Relaxed structures from a DFT study of these cases:
- an N vacancy with added H near the interface of Si3N4 on the polar faces of GaN
- an N vacancy near the interface of Si3N4 on the polar faces of GaN

They can include metastable forms and reference structures, such as a clean host or a free molecule. Learned potentials proposed many of the starting structures, and made any amorphous part.

A periodic cell (Ga75H22N145Si50), relaxed in r2SCAN:
292
Lattice="11.4786 0 0 -0.4415 11.4701 0 -0.2932 -0.2245 23.9293" pbc="T T T"
N 10.183 1.245 0.435
N 0.064 6.633 0.539
N 9.202 4.409 0.687
N 1.711 0.439 0.845
N 7.002 1.985 0.806
N 0.784 3.577 0.838
N 6.142 4.998 0.781
N 10.571 9.644 0.769
N 4.321 11.085 0.8
N 3.854 2.716 0.85
N 3.102 5.789 0.909
N 8.344 7.345 0.894
N 5.295 8.09 0.887
N 2.213 8.864 0.863
N 7.447 10.451 0.981
Ga 8.752 2.507 1.251
Ga 10.166 7.847 1.33
Ga 9.267 10.988 1.301
Ga 0.426 1.687 1.356
Ga 5.703 3.19 1.422
Ga 10.968 4.882 1.419
Ga 1.809 7.036 1.375
Ga 0.873 10.187 1.387
Ga 6.54 0.292 1.456
Ga 3.395 0.901 1.468
Ga 2.606 4.093 1.473
Ga 7.864 5.566 1.462
Ga 4.789 6.299 1.47
Ga 7.051 8.641 1.468
Ga 3.968 9.331 1.55
N 0.377 1.751 3.333
N 8.806 2.511 3.27
N 10.978 4.836 3.34
N 10.152 7.852 3.287
N 9.266 10.962 3.274
N 6.542 0.211 3.405
N 3.495 0.944 3.422
N 5.661 3.284 3.386
N 2.588 4.01 3.415
N 7.884 5.556 3.38
N 1.713 7.092 3.361
N 7.119 8.654 3.351
N 0.847 10.127 3.36
N 4.851 6.393 3.458
N 3.975 9.337 3.479
Ga 1.694 0.454 3.988
Ga 10.11 1.251 3.987
Ga 7.019 2.01 3.96
Ga 3.91 2.737 4.035
Ga 0.815 3.517 3.995
Ga 9.216 4.274 3.981
Ga 6.105 5.061 4.035
Ga 3.051 5.821 3.985
Ga -0.032 6.604 4.015
Ga 8.396 7.347 3.975
Ga 2.153 8.861 4.022
Ga 10.554 9.653 3.958
Ga 7.5 10.454 3.964
Ga 4.362 11.144 4.071
Ga 5.431 8.153 4.214
N 6.985 1.991 5.933
N 9.187 4.274 5.933
N 2.946 5.741 5.947
N 8.366 7.337 5.917
N 10.507 9.651 5.918
N 7.469 10.45 5.917
N 1.677 0.456 5.965
N 10.083 1.228 5.951
N 3.892 2.724 5.989
N 0.775 3.494 5.951
N 6.071 5.07 5.987
N -0.082 6.574 5.961
N 2.051 8.874 5.968
N 4.33 11.105 6.022
Ga 6.904 8.608 6.345
Ga 6.557 0.192 6.589
Ga 3.433 0.952 6.633
Ga 0.358 1.723 6.626
Ga 8.748 2.49 6.582
Ga 5.659 3.239 6.604
Ga 2.529 3.973 6.607
Ga 10.955 4.785 6.586
Ga 7.868 5.575 6.555
Ga 1.683 7.07 6.599
H 4.291 7.801 6.603
Ga 10.088 7.881 6.587
Ga 0.757 10.161 6.62
Ga 9.2 10.911 6.596
Ga 4.651 6.175 6.695
Ga 3.741 9.392 6.697
N 6.923 8.604 8.388
N 8.74 2.491 8.536
N 10.973 4.782 8.54
N 7.858 5.557 8.492
N 1.695 7.081 8.542
N 10.08 7.902 8.539
N 6.524 0.188 8.551
N 3.423 0.962 8.586
N 0.365 1.716 8.6
N 5.649 3.224 8.552
N 2.549 4.002 8.567
N 4.76 6.242 8.609
N 3.852 9.373 8.606
N 0.788 10.144 8.594
N 9.185 10.897 8.559
Ga 9.186 4.297 9.123
Ga -0.087 6.596 9.134
Ga 8.283 7.365 9.068
Ga 5.205 8.069 9.126
Ga 7.404 10.36 9.133
Ga 10.059 1.214 9.192
Ga 6.98 1.965 9.188
Ga 3.877 2.744 9.228
Ga 0.804 3.5 9.249
Ga 6.126 4.992 9.18
Ga 2.967 5.78 9.23
Ga 2.089 8.85 9.248
Ga 4.302 11.154 9.198
Ga 1.683 0.435 9.292
Ga 10.514 9.673 9.278
N 9.181 4.335 11.047
N 8.316 7.377 10.998
N 10.042 1.234 11.131
N 6.129 4.971 11.123
N -0.08 6.629 11.054
N 5.225 8.038 11.066
N 7.404 10.377 11.121
N 4.258 11.093 11.127
N 6.978 1.95 11.156
N 3.879 2.749 11.181
N 0.808 3.517 11.246
N 2.979 5.792 11.164
N 2.121 8.825 11.194
N 1.698 0.42 11.273
N 10.532 9.735 11.31
Ga 6.465 0.143 11.712
Ga 8.757 2.559 11.695
Ga 10.942 4.861 11.652
Ga 7.859 5.624 11.707
Ga 4.78 6.242 11.705
Ga 10.063 7.89 11.716
Ga 6.977 8.578 11.693
Ga 3.914 9.275 11.748
Ga 5.654 3.204 11.784
Ga 1.651 7.043 11.826
Ga 9.1 10.987 11.847
Ga 3.469 0.958 11.879
Ga 0.327 1.701 11.858
Ga 2.584 4.04 11.937
Ga 0.904 10.098 12.019
H 0.183 1.51 13.395
N 6.098 -0.013 13.547
H 3.738 1.111 13.456
N 8.935 2.945 13.547
N 10.783 5.195 13.583
N 8.074 5.773 13.624
N 5.002 6.095 13.602
N 9.984 7.814 13.617
N 6.973 8.277 13.585
N 1.39 7.119 13.745
N 4.049 8.672 13.74
N 2.945 4.265 13.805
N 9.017 -0.017 13.923
N 5.572 3.122 13.869
H -0.024 4.532 14.002
N 1.557 9.807 13.961
H 6.545 3.372 14.086
Si 9.139 4.568 14.078
Si 8.391 7.416 14.144
H 4.254 9.611 14.12
Si 5.487 7.603 14.193
Si -0.231 6.832 14.261
Si 4.551 4.641 14.358
H 0.442 2.656 14.451
Si 2.375 8.328 14.484
H 9.319 10.955 14.465
Si 5.598 1.318 14.579
Si 6.956 11.161 14.616
Si 8.831 1.705 14.705
N 0.545 3.395 15.152
N 7.254 1.362 15.278
Si 2.17 3.895 15.273
Si 0.891 10.593 15.255
N 1.519 0.8 15.507
N 9.195 4.323 15.746
N 10.667 10.639 15.677
N 4.655 0.449 15.906
N 10.091 1.829 15.904
N 3.364 2.729 15.855
N 5.69 7.641 15.903
N 8.465 7.851 15.852
N 6.588 10.164 15.928
N -0.393 6.783 16.011
N 4.71 4.822 16.089
Si 10.605 3.454 16.172
N 2.801 8.035 16.171
Si -0.107 0.8 16.28
Si 3.019 1.167 16.284
H 9.037 5.113 16.357
N 1.953 5.245 16.401
Si 7.035 8.578 16.443
Si 9.802 7.579 16.896
Si 4.373 7.918 16.901
N 1.288 10.023 16.897
Si 5.272 10.856 16.921
Si 4.54 3.331 16.984
H 6.426 2.051 17.068
Si 0.5 5.747 17.15
Si 3.449 5.383 17.206
Si -0.365 10.193 17.298
N 4.248 9.569 17.53
N 11.069 4.203 17.611
Si 2.51 9.162 17.604
N 5.699 2.352 17.723
H 6.813 6.035 17.843
N 2.6 1.338 17.935
N 10.301 8.91 17.938
N -0.144 0.312 18.003
N 9.399 6.427 18.088
N 4.067 6.689 18.102
N 6.857 0.112 18.174
N 3.501 3.991 18.203
N 7.088 8.758 18.154
H 2.056 0.597 18.35
N 0.61 6.743 18.584
H 8.744 2.132 18.661
Si 7.931 5.982 18.799
Si 2.68 2.719 18.943
Si 7.377 10.352 18.881
N 9.647 2.198 19.124
Si 10.066 3.878 19.055
Si 5.919 1.267 19.157
N 8.361 4.419 19.343
N 2.113 8.844 19.339
Si 10.368 0.678 19.422
Si 10.574 6.503 19.369
N 8.984 10.664 19.504
Si 10.116 9.289 19.644
Si 6.508 8.117 19.723
Si 4.283 6.269 19.827
Si 1.612 7.261 19.94
N 4.985 -0.072 19.959
N 1.304 3.018 19.967
N 3.819 2.292 20.133
N 10.938 4.97 20.074
N 5.433 4.895 20.173
N 2.571 5.852 20.269
N 7.508 6.855 20.251
N 9.912 7.762 20.315
N 4.901 7.915 20.275
N 6.646 9.747 20.319
N 6.408 2.468 20.376
Si 7.122 4.033 20.447
N 2.152 0.311 20.518
Si 1.134 4.646 20.611
N -0.022 9.885 20.597
Si 1.725 10.056 20.59
Si 3.785 0.731 20.81
Si 4.903 3.362 20.766
Si 4.789 9.731 20.81
N 10.998 0.932 21.137
Si 1.139 1.592 21.06
H -0.382 10.698 21.112
Si 8.709 7.369 21.469
H 0.174 8.228 21.52
N 0.717 7.366 21.559
N 3.147 9.868 21.685
Si 7.274 10.088 21.915
N 8.374 0.285 22.141
N 7.372 4.303 22.185
N 0.793 4.828 22.321
N 8.227 8.747 22.313
N 4.528 3.632 22.426
N 9.565 6.025 22.363
N 5.541 10.141 22.408
H 7.569 0.831 22.47
N 4.089 0.929 22.488
Si 9.815 1.262 22.499
N 1.687 2.296 22.543
N 10.135 3.038 22.517
H 5.499 6.12 22.568
Si -0.143 6.237 22.649
Si 8.983 4.397 22.839
Si 0.396 3.353 23.045
Si 5.792 4.727 22.959
Si 4.062 10.815 22.975
Si 3.441 2.399 23.058
H 10.215 9.408 23.677
H 8.018 7.223 23.808
H 4.982 7.902 23.796
H 2.003 8.644 23.771
H 6.974 10.217 23.919

A periodic cell (Ga75H22N145Si50, charge +1, net moment 1 μB), relaxed in r2SCAN:
292
Lattice="11.4786 0 0 -0.4415 11.4701 0 -0.2932 -0.2245 23.9293" pbc="T T T"
H 7.249 10.407 0.005
N 10.171 1.241 0.441
N 0.049 6.629 0.544
N 9.193 4.405 0.689
N 6.995 1.98 0.811
N 3.845 2.715 0.848
N 0.772 3.572 0.839
N 6.136 4.991 0.774
N 2.188 8.859 0.85
N 10.554 9.641 0.774
N 4.311 11.089 0.796
N 1.697 0.437 0.851
N 3.078 5.782 0.907
N 8.329 7.346 0.909
N 5.281 8.087 0.896
N 7.433 10.44 0.996
Ga 8.747 2.503 1.245
Ga 10.156 7.842 1.33
Ga 9.254 10.987 1.299
Ga 0.412 1.685 1.353
Ga 5.692 3.183 1.411
Ga 10.958 4.877 1.416
Ga 4.774 6.275 1.422
Ga 1.791 7.032 1.367
Ga 0.854 10.186 1.382
Ga 6.529 0.29 1.45
Ga 3.383 0.903 1.459
Ga 2.589 4.082 1.468
Ga 7.856 5.558 1.456
Ga 7.04 8.636 1.478
Ga 3.937 9.34 1.509
N 0.366 1.746 3.335
N 8.799 2.507 3.271
N 10.969 4.833 3.34
N 10.132 7.85 3.295
N 9.247 10.952 3.281
N 6.534 0.205 3.406
N 3.484 0.943 3.417
N 5.653 3.277 3.38
N 2.577 4.005 3.414
N 7.876 5.553 3.38
N 4.831 6.358 3.433
N 1.699 7.09 3.358
N 7.084 8.643 3.393
N 0.833 10.123 3.361
N 3.943 9.347 3.456
Ga 1.685 0.453 3.985
Ga 10.102 1.248 3.985
Ga 7.014 2.008 3.955
Ga 3.902 2.735 4.031
Ga 0.804 3.511 3.995
Ga 9.213 4.267 3.979
Ga 6.107 5.042 4.026
Ga 3.024 5.811 3.977
Ga -0.046 6.598 4.012
Ga 8.387 7.333 3.981
Ga 5.346 8.122 4.01
Ga 2.125 8.855 4.02
Ga 10.542 9.651 3.961
Ga 7.487 10.46 3.97
Ga 4.353 11.156 4.063
N 6.987 1.991 5.931
N 9.19 4.274 5.932
N 2.964 5.767 5.946
N 8.363 7.33 5.926
N 10.509 9.647 5.925
N 7.466 10.453 5.926
N 1.678 0.452 5.963
N 10.085 1.23 5.951
N 3.892 2.729 5.985
N 0.783 3.499 5.952
N 6.081 5.068 5.975
N -0.083 6.571 5.96
N 2.07 8.864 5.97
N 4.337 11.109 6.012
H 4.602 7.902 6.341
Ga 7.079 8.656 6.487
Ga 6.552 0.207 6.603
Ga 3.429 0.958 6.634
Ga 0.364 1.727 6.63
Ga 8.749 2.491 6.588
Ga 5.659 3.236 6.604
Ga 2.536 3.983 6.611
Ga 10.957 4.779 6.594
Ga 7.871 5.557 6.568
Ga 1.678 7.067 6.607
Ga 10.111 7.877 6.602
Ga 0.765 10.16 6.628
Ga 9.222 10.927 6.61
Ga 4.671 6.172 6.677
Ga 3.743 9.412 6.689
N 6.952 8.614 8.437
N 8.743 2.491 8.538
N 5.651 3.231 8.548
N 10.976 4.782 8.543
N 7.861 5.559 8.498
N 1.697 7.081 8.543
N 10.088 7.901 8.545
N 6.529 0.19 8.556
N 3.429 0.959 8.582
N 0.371 1.718 8.599
N 2.557 4.007 8.565
N 4.762 6.267 8.579
N 3.863 9.356 8.583
N 0.795 10.142 8.595
N 9.194 10.901 8.565
Ga 9.19 4.294 9.134
Ga -0.08 6.591 9.147
Ga 8.309 7.35 9.105
Ga 5.213 8.073 9.143
Ga 10.067 1.221 9.203
Ga 6.981 1.973 9.197
Ga 3.881 2.743 9.233
Ga 6.124 4.999 9.181
Ga 2.972 5.784 9.231
Ga 7.42 10.388 9.174
Ga 4.306 11.149 9.201
Ga 1.688 0.435 9.297
Ga 0.811 3.502 9.256
Ga 2.094 8.847 9.254
Ga 10.523 9.676 9.296
N 8.323 7.376 11.018
N 10.046 1.235 11.137
N 9.183 4.336 11.053
N 6.128 4.976 11.119
N -0.076 6.628 11.061
N 5.232 8.04 11.069
N 7.411 10.383 11.14
N 4.263 11.088 11.124
N 6.979 1.954 11.158
N 3.882 2.748 11.18
N 0.812 3.518 11.247
N 2.987 5.793 11.161
N 2.129 8.824 11.194
N 1.7 0.418 11.269
N 10.537 9.736 11.318
Ga 6.464 0.149 11.723
Ga 8.76 2.56 11.704
Ga 10.945 4.86 11.664
Ga 7.859 5.621 11.722
Ga 4.783 6.244 11.716
Ga 10.073 7.891 11.733
Ga 6.983 8.581 11.708
Ga 5.654 3.206 11.791
Ga 1.656 7.042 11.834
Ga 3.918 9.275 11.763
Ga 3.469 0.956 11.882
Ga 0.333 1.701 11.863
Ga 2.589 4.04 11.942
Ga 9.108 10.993 11.874
Ga 0.912 10.098 12.028
H 0.192 1.503 13.398
H 3.715 1.101 13.453
N 6.099 -0.008 13.553
N 8.938 2.945 13.552
N 10.785 5.194 13.59
N 8.075 5.771 13.632
N 5.006 6.095 13.606
N 9.988 7.813 13.627
N 6.976 8.276 13.592
N 1.393 7.118 13.748
N 4.053 8.674 13.744
N 2.948 4.266 13.807
N 9.023 -0.02 13.928
N 5.575 3.123 13.871
H -0.022 4.53 14.011
N 1.559 9.806 13.962
H 6.548 3.374 14.088
Si 9.142 4.567 14.088
H 4.256 9.61 14.13
Si 8.394 7.415 14.154
Si 5.49 7.603 14.202
Si -0.227 6.83 14.271
Si 4.553 4.641 14.365
H 0.446 2.652 14.46
Si 2.376 8.327 14.49
H 9.323 10.954 14.477
Si 5.607 1.321 14.594
Si 6.959 11.16 14.622
Si 8.836 1.706 14.714
N 0.547 3.395 15.155
N 7.261 1.36 15.286
Si 2.172 3.896 15.277
Si 0.891 10.592 15.257
N 1.52 0.799 15.509
N 10.667 10.637 15.679
N 9.197 4.32 15.753
N 4.658 0.45 15.909
N 10.096 1.828 15.909
N 3.367 2.729 15.855
N 5.691 7.639 15.909
N 8.465 7.85 15.859
N 6.588 10.162 15.931
N -0.391 6.781 16.018
N 4.711 4.822 16.093
Si 10.609 3.453 16.179
N 2.802 8.034 16.174
Si -0.104 0.797 16.285
Si 3.019 1.167 16.286
H 9.035 5.107 16.367
N 1.954 5.246 16.403
Si 7.036 8.577 16.449
Si 9.802 7.576 16.903
Si 4.373 7.918 16.907
N 1.287 10.019 16.898
Si 5.272 10.854 16.926
Si 4.54 3.331 16.989
H 6.429 2.054 17.077
Si 3.448 5.383 17.21
Si 0.501 5.744 17.157
Si -0.366 10.189 17.301
N 4.247 9.568 17.535
N 11.072 4.201 17.618
Si 2.51 9.161 17.608
N 5.699 2.351 17.729
H 6.81 6.033 17.847
N 2.597 1.339 17.935
N 10.301 8.907 17.943
N -0.144 0.308 18.007
N 9.397 6.425 18.093
N 4.065 6.688 18.107
N 6.856 0.109 18.178
N 3.499 3.991 18.206
N 7.087 8.755 18.159
H 2.049 0.598 18.347
N 0.608 6.74 18.591
H 8.745 2.13 18.657
Si 7.928 5.98 18.802
Si 2.675 2.719 18.943
Si 7.375 10.349 18.886
N 9.644 2.196 19.128
Si 10.065 3.876 19.059
Si 5.919 1.263 19.16
N 8.358 4.416 19.346
N 2.111 8.843 19.343
Si 10.364 0.675 19.422
Si 10.57 6.502 19.374
N 8.982 10.661 19.51
Si 10.115 9.287 19.648
Si 6.504 8.114 19.725
Si 4.279 6.267 19.831
Si 1.609 7.26 19.944
N 4.983 -0.075 19.964
N 1.3 3.017 19.97
N 3.812 2.292 20.135
N 10.933 4.969 20.082
N 5.431 4.893 20.179
N 2.568 5.851 20.276
N 7.503 6.851 20.256
N 9.906 7.761 20.322
N 4.897 7.913 20.281
N 6.643 9.743 20.324
N 6.403 2.463 20.381
Si 7.118 4.029 20.444
N 2.148 0.309 20.52
Si 1.131 4.646 20.613
N -0.025 9.881 20.604
Si 1.721 10.054 20.592
Si 3.781 0.731 20.807
Si 4.899 3.359 20.764
Si 4.785 9.725 20.812
N 10.993 0.93 21.14
Si 1.135 1.589 21.059
H -0.385 10.694 21.12
Si 8.701 7.366 21.472
H 0.169 8.228 21.525
N 0.713 7.365 21.568
N 3.142 9.865 21.69
Si 7.269 10.083 21.918
N 8.37 0.278 22.147
N 7.367 4.298 22.185
N 0.787 4.826 22.326
N 8.215 8.738 22.329
N 4.522 3.631 22.426
N 9.556 6.023 22.37
N 5.537 10.136 22.417
H 7.562 0.827 22.464
N 4.083 0.93 22.487
Si 9.809 1.258 22.492
N 1.68 2.293 22.546
N 10.127 3.033 22.522
H 5.495 6.122 22.574
Si -0.152 6.234 22.645
Si 8.977 4.394 22.837
Si 5.79 4.723 22.945
Si 0.388 3.35 23.043
Si 4.056 10.817 22.965
Si 3.433 2.399 23.052
H 10.193 9.402 23.681
H 7.999 7.244 23.823
H 4.994 7.911 23.804
H 1.965 8.637 23.757

A periodic cell (Ga75H22N145Si50, charge -3, net moment 1 μB), relaxed in r2SCAN:
292
Lattice="11.4786 0 0 -0.4415 11.4701 0 -0.2932 -0.2245 23.9293" pbc="T T T"
N 10.188 1.232 0.426
N 0.071 6.632 0.526
N 9.204 4.404 0.675
N 1.71 0.436 0.822
N 7.003 1.975 0.777
N 3.853 2.715 0.836
N 0.786 3.573 0.829
N 6.149 4.988 0.768
N 2.207 8.863 0.846
N 10.569 9.64 0.766
N 4.322 11.084 0.788
N 3.105 5.79 0.872
N 8.341 7.347 0.888
N 5.29 8.085 0.879
N 7.444 10.439 0.978
Ga 8.749 2.499 1.26
Ga 10.167 7.843 1.336
Ga 9.264 10.982 1.313
Ga 0.426 1.681 1.36
Ga 5.709 3.179 1.419
Ga 10.97 4.88 1.422
Ga 1.817 7.035 1.377
Ga 0.871 10.188 1.389
Ga 6.544 0.289 1.461
Ga 3.39 0.9 1.467
Ga 2.611 4.102 1.471
Ga 7.869 5.565 1.46
Ga 4.788 6.293 1.476
Ga 7.039 8.632 1.49
Ga 3.961 9.33 1.545
N 0.375 1.756 3.328
N 8.803 2.515 3.266
N 10.984 4.84 3.337
N 10.155 7.853 3.286
N 9.257 10.962 3.277
N 6.543 0.21 3.397
N 3.488 0.958 3.407
N 5.665 3.275 3.368
N 2.592 4.023 3.405
N 7.893 5.555 3.369
N 4.859 6.384 3.442
N 1.723 7.099 3.352
N 7.108 8.648 3.362
N 0.841 10.136 3.352
N 3.961 9.356 3.455
Ga 1.694 0.461 3.996
Ga 10.106 1.253 3.99
Ga 7.02 2.005 3.975
Ga 3.913 2.747 4.036
Ga 0.823 3.524 4.001
Ga 9.223 4.277 3.988
Ga 6.115 5.051 4.039
Ga 3.066 5.833 4.009
Ga -0.021 6.611 4.02
Ga 8.394 7.349 3.986
Ga 2.155 8.874 4.032
Ga 10.551 9.657 3.966
Ga 7.49 10.443 3.986
Ga 4.356 11.156 4.075
Ga 5.407 8.161 4.273
N 10.085 1.232 5.95
N 7.004 1.973 5.935
N 9.217 4.274 5.934
N 8.388 7.331 5.916
N 10.506 9.662 5.92
N 7.457 10.425 5.929
N 1.67 0.477 5.963
N 3.892 2.758 5.981
N 0.799 3.514 5.952
N 6.128 4.979 5.969
N 3.006 5.782 5.955
N -0.05 6.589 5.962
N 2.053 8.912 5.965
N 4.312 11.21 6.01
Ga 6.854 8.552 6.364
Ga 7.881 5.568 6.546
Ga 6.553 0.187 6.591
Ga 3.422 0.996 6.635
Ga 0.358 1.745 6.623
Ga 8.753 2.496 6.587
Ga 5.672 3.218 6.608
Ga 2.561 4.026 6.608
Ga 10.977 4.802 6.588
Ga 4.797 6.269 6.64
Ga 1.731 7.103 6.596
H 4.328 7.869 6.631
Ga 10.102 7.886 6.584
Ga 3.82 9.424 6.639
Ga 0.764 10.175 6.619
Ga 9.188 10.911 6.596
N 6.921 8.618 8.4
N 8.737 2.507 8.542
N 10.978 4.802 8.546
N 7.87 5.572 8.486
N 1.702 7.106 8.543
N 10.081 7.914 8.538
N 6.522 0.207 8.554
N 3.415 0.994 8.585
N 0.358 1.739 8.595
N 5.653 3.236 8.557
N 2.552 4.023 8.566
N 4.761 6.259 8.605
N 3.84 9.418 8.602
N 0.78 10.164 8.591
N 9.181 10.913 8.56
Ga 9.188 4.313 9.123
Ga -0.076 6.618 9.13
Ga 8.281 7.381 9.066
Ga 5.183 8.094 9.106
Ga 7.396 10.376 9.134
Ga 10.057 1.23 9.19
Ga 6.975 1.978 9.206
Ga 3.881 2.768 9.236
Ga 0.813 3.519 9.245
Ga 6.122 5.024 9.158
Ga 2.985 5.802 9.211
Ga 2.1 8.882 9.234
Ga 4.296 11.182 9.197
Ga 1.677 0.455 9.278
Ga 10.512 9.687 9.272
N 8.321 7.401 11.005
N 10.04 1.253 11.133
N 9.182 4.351 11.055
N 6.134 5.04 11.084
N -0.075 6.647 11.057
N 5.226 8.091 11.061
N 7.403 10.407 11.121
N 4.257 11.139 11.127
N 1.682 0.437 11.248
N 6.969 1.974 11.177
N 3.887 2.777 11.179
N 0.814 3.534 11.247
N 2.981 5.814 11.154
N 2.125 8.849 11.195
N 10.533 9.749 11.31
Ga 10.949 4.876 11.641
Ga 6.456 0.165 11.748
Ga 8.748 2.572 11.701
Ga 7.852 5.646 11.696
Ga 4.782 6.296 11.684
Ga 10.069 7.909 11.714
Ga 6.98 8.611 11.689
Ga 3.918 9.326 11.741
Ga 0.327 1.716 11.846
Ga 5.661 3.282 11.798
Ga 1.664 7.063 11.816
Ga 9.1 11.001 11.844
Ga 3.45 0.989 11.883
Ga 2.6 4.06 11.934
Ga 0.902 10.122 12.002
H 0.194 1.523 13.388
H 3.653 1.061 13.456
N 8.958 2.94 13.559
N 10.795 5.201 13.583
N 8.084 5.782 13.623
N 4.912 6.246 13.59
N 9.996 7.819 13.625
N 6.997 8.311 13.595
N 5.665 11.294 13.574
N 5.653 3.49 13.709
N 1.404 7.131 13.745
N 2.955 4.299 13.803
N 4.047 8.765 13.759
N 9.032 -0.03 13.925
H 6.611 3.681 13.993
H -0.009 4.535 13.99
N 1.544 9.806 13.973
Si 9.149 4.569 14.07
Si 8.399 7.42 14.141
H 4.227 9.721 14.105
Si 5.476 7.698 14.187
Si 4.582 4.735 14.297
Si -0.215 6.836 14.255
H 0.45 2.646 14.435
Si 2.39 8.345 14.477
H 9.344 10.95 14.451
Si 5.515 1.167 14.606
Si 6.975 11.109 14.632
Si 8.808 1.685 14.704
N 0.563 3.381 15.141
N 7.245 1.302 15.266
Si 2.201 3.87 15.254
Si 0.891 10.581 15.269
N 1.51 0.783 15.536
N 9.215 4.327 15.741
N 10.668 10.616 15.7
N 3.361 2.679 15.849
N 10.088 1.818 15.909
N 5.698 7.634 15.906
N 8.477 7.834 15.861
N 4.607 0.288 16.002
N -0.376 6.775 16.014
N 6.608 10.136 15.975
N 4.7 4.817 16.059
Si 10.619 3.439 16.151
N 2.815 8.032 16.173
Si -0.114 0.785 16.285
Si 3.026 1.119 16.31
H 9.077 5.12 16.351
N 1.962 5.217 16.405
Si 7.048 8.552 16.459
Si 4.563 3.302 16.919
Si 9.818 7.567 16.896
Si 4.381 7.878 16.91
N 1.302 10.008 16.919
H 6.412 1.975 17.013
Si 5.261 10.78 16.967
Si 0.513 5.726 17.142
Si 3.464 5.345 17.195
Si -0.351 10.18 17.314
N 11.074 4.184 17.601
Si 2.527 9.134 17.611
N 4.276 9.484 17.616
N 5.712 2.314 17.683
H 6.823 6.025 17.842
N 10.317 8.893 17.95
N -0.145 0.296 18.014
N 2.588 1.317 17.953
N 9.409 6.415 18.088
N 4.071 6.649 18.103
N 6.869 0.078 18.191
N 3.538 3.953 18.18
N 7.112 8.722 18.174
H 2.028 0.59 18.367
H 8.763 2.111 18.614
N 0.62 6.719 18.583
Si 7.941 5.971 18.796
Si 2.693 2.707 18.928
Si 7.388 10.324 18.89
Si 10.071 3.86 19.04
Si 5.93 1.252 19.133
N 9.642 2.18 19.12
N 8.365 4.403 19.329
N 2.11 8.82 19.348
Si 10.369 0.664 19.426
Si 10.583 6.485 19.367
N 8.991 10.644 19.517
Si 6.513 8.091 19.735
Si 10.125 9.272 19.652
Si 4.288 6.244 19.821
Si 1.618 7.238 19.94
N 4.987 -0.081 19.951
N 1.311 3.006 19.952
N 3.814 2.284 20.137
N 10.939 4.948 20.066
N 5.442 4.878 20.162
N 2.577 5.826 20.266
N 7.517 6.83 20.257
N 9.92 7.743 20.316
N 4.907 7.885 20.285
N 6.647 9.723 20.324
N 6.409 2.455 20.352
Si 7.128 4.018 20.435
N 2.155 0.293 20.522
Si 1.135 4.626 20.606
N -0.017 9.868 20.611
Si 1.731 10.038 20.595
Si 3.789 0.721 20.802
Si 4.909 3.347 20.755
Si 4.793 9.72 20.806
Si 1.145 1.582 21.049
N 11.004 0.922 21.125
H -0.374 10.689 21.116
Si 8.719 7.349 21.471
H 0.191 8.211 21.517
N 0.727 7.344 21.551
N 3.154 9.855 21.681
Si 7.277 10.075 21.918
N 8.379 0.27 22.137
N 7.38 4.284 22.169
N 0.792 4.812 22.311
N 8.233 8.732 22.302
N 4.538 3.62 22.413
N 9.571 6.008 22.354
N 5.543 10.134 22.401
H 7.583 0.807 22.503
N 4.094 0.921 22.477
Si 9.828 1.242 22.508
N 1.693 2.29 22.527
N 10.14 3.023 22.506
H 5.513 6.101 22.549
Si -0.135 6.225 22.653
Si 8.988 4.38 22.836
Si 0.398 3.339 23.043
Si 5.801 4.712 22.954
Si 4.067 10.81 22.975
Si 3.445 2.391 23.051
H 10.215 9.408 23.674
H 8.008 7.24 23.805
H 4.984 7.895 23.788
H 1.99 8.64 23.755
H 6.968 10.195 23.918
